r2SCAN+SOC gives Heusler TiRu2Sn [Fm-3m] a cell volume per atom of 15.3 Å^3/atom.

SevenNet-0 (machine-learned potential) gives Ga2CO [I-42d] an elastic stiffness coefficient c44 of 63.06 GPa, a VRH Poisson's ratio of 0.357, an aggregate compressional wave velocity VP of 5.858 km/s, a transverse wave speed cT in a polycrystalline solid of 2.761 km/s and a ΘD (elastic) of 398.2 K.

DFT-PBEsol predicts that PdCu5 [Cmmm] has a density of states N(E) averaged over approximately EF ± 0.2 eV of 0.318 states/eV per atom.

PET-OMat-S (machine-learned potential) gives ordered Zn0.75Cd0.25Se0.25S0.5Te0.25 [Cm] a cell volume per atom of 24.8 Å^3/atom.

DFT-r2SCAN gives WNi6Zn [P4/mmm] (remark: without LO-TO splitting) a highest-frequency Γ mode without LO–TO splitting of 282 cm-1.

Stillinger-Weber (force field) gives hexagonal cadmium sulfide (-0.75% [1-100] uniaxial strain) a lowest Γ-point phonon frequency excluding acoustic modes (imaginary reported as negative) of 96.44 cm-1.

SevenNet-l3i5 (machine-learned potential) predicts that LaCu2Zn3 [P6/mmm] has a G_VRH of 29.42 GPa, a Hill-averaged Young's modulus of 78.38 GPa, an elastic stiffness coefficient c11 of 111.6 GPa, an elastic stiffness coefficient c12 of 56.25 GPa, an elastic stiffness coefficient c13 of 60.33 GPa and an elastic stiffness coefficient c33 of 124.1 GPa.

DFT-PBEsol predicts that ordered Sr0.5Ca0.5CuGa [P-3m1] has a density of states N(E) averaged over approximately EF ± 0.2 eV of 0.718 states/eV per atom, a direction-averaged Drude plasma frequency of 5.109 eV, a Drude plasma frequency for light polarized in the basal plane of 5.763 eV, an intraband plasma frequency ωp (E ∥ c) of 3.443 eV, a (ρλ)_avg over directions of 10.73 10⁻¹⁶ Ω m² and a ρλ perpendicular to the c-axis of 8.716 10⁻¹⁶ Ω m².

DFT-r2SCAN gives Mg4IrPdGe2 [P-6m2] a bulk resistivity at room temperature of 9.9 micro-ohm cm.

PET-OMat-S (machine-learned potential) predicts that Au2CdGeS3Te [Cm] has a cell volume per atom of 26.1 Å^3/atom.

HISS predicts that ordered CuIn0.5Al0.5S2 [I-42m] (-1.5% [001] uniaxial strain) has a calculated energy gap of 2.42 eV.

SCAN predicts that Mg4Al [Immm] (remark: doubtful: it includes the strain energy of another functional's geometry) has an E_f of 0.02 eV/atom.